Computed values

[WC] Fe3Sn, (0001) film, about 8 Å thick: electronic density of states near the Fermi level (within about 0.2 eV) = 0.714 states/eV per atom, spin polarization ratio near the Fermi energy = -25.95 %, highest spin moment of any atom = 2.370 μ_B